{"compound": "Cl1 Na1 O2", "space_group": "C2/c", "system": "+1% uniaxial deformation along [001], cell otherwise fixed", "method": "MACE-MPA-0 (machine-learned potential)", "E_strained − E_unstrained [meV atom⁻¹]": 0.226, "uniaxial stress (tension positive) [GPa]": 0.456}
{"compound": "intermetallic Ru₄Al₃In₉", "space_group": "P1", "system": "biaxially strained by +2.4% in the (001) plane", "method": "TPSSh", "calculated electronic band gap [eV]": 0.3}